According to TPSS, Ge3Pb2Sn (I-4m2) ([100] axis strained uniaxially by +4.5%) has a DOS near EF (about ±0.2 eV) of 0.156 states/eV per atom, a strain energy Es of 10.44 meV per atom and a uniaxial tensile stress (negative in compression) of 2.295 GPa.